Cl3PY2 (space group P4/mmm), -4.5% biaxial strain in the (100) plane by DFT (r2SCAN) => density of electronic states g(E) within roughly 0.2 eV on either side of the Fermi level 0.159 states/eV per atom
Co3Fe4Mn (space group Pm), -0.5% uniaxial strain along [001] by DFT (PBEsol) => density of electronic states g(E) within roughly 0.2 eV on either side of the Fermi level 0.935 states/eV per atom, spin polarization near the Fermi level 1.17 %, largest on-site spin moment 2.537 Bohr magnetons, strain energy 0.397 meV atom⁻¹, σ (uniaxial, tension positive) -1.730 GPa
V3Re (space group P4/mmm) by DFT-LDA => density of electronic states g(E) within roughly 0.2 eV on either side of the Fermi level 1.069 states/eV per atom, ⟨vF⟩ 3.920 10⁵ m/s
B2 RuTi, at 2 GPa by PBEsol+SOC => density of electronic states g(E) within roughly 0.2 eV on either side of the Fermi level 0.260 states/eV per atom, ⟨vF⟩ 6.945 10⁵ m/s